{"formula": "Zn8AgAu", "sg": "P2/m", "xc": "DFT (PBEsol)", "density of states within about 0.2 eV of the Fermi level [states/eV per atom]": 0.310}
{"formula": "AsCsLi₂", "sg": "R3̄m, #166", "xc": "vdW-DF2", "elastic constant C33 [GPa]": 36.10, "elastic constant C44 [GPa]": 3.80, "Poisson's ratio (Hill average)": 0.242}
{"formula": "Zn2Sn2PAs3", "sg": "C2", "xc": "HSE06 hybrid DFT", "mean distance from Sn to its 4 nearest neighbours [Å]": 2.593}
{"formula": "NiGe", "sg": "P213", "xc": "r2SCAN+SOC", "remark": "doubtful: the average over energy may be far from the value at the Fermi level itself, and can even change the other way", "density of states within about 0.2 eV of the Fermi level [states/eV per atom]": 0.381}
{"formula": "Ba₃HfO₉TiZr", "sg": "P3m1, #156", "case": "+2% biaxial strain in the (0001) plane", "xc": "DFT (PBEsol)", "volume [Å³ per atom]": 14.2}
{"formula": "CuO₄VZn", "sg": "Cmcm, #63", "xc": "r2SCAN+D3(BJ)", "mean electronic relative permittivity": 6.171, "long-wavelength refractive index (mean over directions)": 2.484}
{"formula": "Pb₅S₂Se₃", "sg": "I4/mmm, #139", "xc": "r2SCAN meta-GGA", "electron effective mass [electron masses]": 0.16}
{"formula": "Ba5SrS2Se4", "sg": "C2/m", "xc": "DFT-LDA", "remark": "doubtful: it includes the strain energy of another functional's geometry", "formation energy [eV per atom]": -2.27}
{"formula": "AlCuNiTi", "sg": "P6̄m2, #187", "xc": "HISS", "calculated band gap [eV]": 0.00}
{"formula": "CNTa₂V₂", "sg": "Imm2, #44", "xc": "HSE12s", "calculated band gap [eV]": 0.00}
{"formula": "La2AgIn3", "sg": "P3m1", "case": "at 1.5 GPa", "xc": "r2SCAN meta-GGA", "volume [Å³ per atom]": 27.2}
{"formula": "beta-SrCN2", "sg": "R-3m", "case": "+1.8% shear strain between [11-20] and [0001]", "xc": "PET-MAD-S 1.6 (machine-learned potential)", "energy relative to the unstrained cell [meV/atom]": 0.089, "shear stress [GPa]": 0.081}
{"formula": "GaSb₃Zr₂", "sg": "P4̄m2, #115", "case": "+3.6% shear strain between [100] and [001]", "xc": "HISS+SOC", "calculated band gap [eV]": 0.00}
{"formula": "Cd2Be2SSe3", "sg": "Amm2", "xc": "DFT (PBEsol)", "hole mass (harmonic mean over directions) [m_e]": 0.306, "shear modulus (Hill average) [GPa]": 27.96, "Young's modulus (Hill average) [GPa]": 73.54, "Poisson's ratio (Hill average)": 0.315, "longitudinal speed of sound in a polycrystal [km/s]": 4.540}
{"formula": "Ru₃V₂Zn", "sg": "P4/mmm, #123", "xc": "r2SCAN+rVV10", "formation energy [eV per atom]": -0.37}
{"formula": "Ti2Ni2Si", "sg": "Immm", "xc": "DFT (PBEsol)", "longitudinal speed of sound in a polycrystal [km/s]": 6.583, "transverse speed of sound in a polycrystal [km/s]": 3.166, "elastic Debye temperature [K]": 448.2}
{"formula": "Co3Ag2Ni3", "sg": "P3m1", "xc": "PET-OMat-S (machine-learned potential)", "volume [Å³ per atom]": 12.6}
{"formula": "CuLaMgP₂", "sg": "P3m1, #156", "xc": "r2SCAN meta-GGA", "volume [Å³ per atom]": 20.6}
{"formula": "Al₄InP₅", "sg": "R3m, #160", "case": "+1% biaxial strain in the (0001) plane", "xc": "M05-2X", "calculated smallest direct gap [eV]": 4.919}
{"formula": "Li2Cd2PBi", "sg": "R3m", "xc": "PBEsol+D3", "density of states within about 0.2 eV of the Fermi level [states/eV per atom]": 0.051}
{"formula": "Mg₃SeTe₂", "sg": "Immm, #71", "xc": "HSE06 hybrid DFT", "remark": "without LO-TO splitting", "highest zone-center phonon [cm⁻¹]": 228}
{"formula": "GaIrMg", "sg": "I4mm, #107", "case": "+2% biaxial strain in the (001) plane, other dimensions held", "xc": "vdW-DF3-opt2", "density of states within about 0.2 eV of the Fermi level [states/eV per atom]": 0.497, "mean Fermi velocity [10⁵ m/s]": 3.564, "energy relative to the unstrained cell [meV/atom]": 9.846, "mean in-plane stress, positive in tension [GPa]": 5.399}
{"formula": "In₄Rh₃", "sg": "Cmmm, #65", "xc": "HSE06 hybrid DFT", "density of states within about 0.2 eV of the Fermi level [states/eV per atom]": 0.353}
{"formula": "O₄TaY", "sg": "C2/m, #12", "xc": "r2SCAN meta-GGA", "remark": "doubtful: two programs disagree under PBEsol", "hole mass (harmonic mean over directions) [m_e]": 8.872}